First-principles data

amorphous oxide with a metal composition of In:Ga:Zn = 1:3:6, Ga atom (with a share of the trapped electrons; neighbours O at 1.84, 1.93 and 1.95 Å; nearest metal Zn at 2.34 Å; 1.53 Å from the defect) at an O vacancy (charge 0; the missing O was bonded to 1 Ga and 2 Zn; nearest metals Ga at 1.5 Å, Zn at 1.6 Å, Zn at 2.6 Å, Ga at 2.9 Å and Zn at 3.7 Å)
functional: r²SCAN
remark: such values missed their lab check; a learned potential made the glass; includes a lasting rearrangement of the glass
⁷¹Ga quadrupole coupling constant (C_Q): -31.1 MHz
EFG asymmetry parameter η: 0.21

hydrogenated amorphous silicon carbon nitride (SiCN:H) with 39 at.% H (model composition Si36N22C28H54), reaction Si-H + NH3 → Si-NH2 + H2 of one molecule with one Si-H bond, mean over 3 typical bonds
functional: r2SCAN+rVV10
remark: this method missed its lab check on reaction energies; the glass is a bond-switching model; at some sites it includes a lasting rearrangement of the glass
reaction energy E_rxn (w.r.t. the isolated molecule and bare glass, by-product outgassed, negative if downhill): -0.42 eV